Calculated properties

Calculations on the substitutional-interstitial W-N pair (W on the Cu site) in copper [Fm-3m] (108-site supercell, 3.15 Å apart, sharing 3 host neighbours, N beside 6 Cu) with r²SCAN yield a change in the relaxation volume on pairing of -0.3 Å³, a largest displacement of a host atom of 0.15 Å, a Bader charge of W of 0.56 e, a shortest W-Cu distance of 2.53 Å, a displacement of W off the lattice site of 0.07 Å and a Bader charge of N of -1.19 e.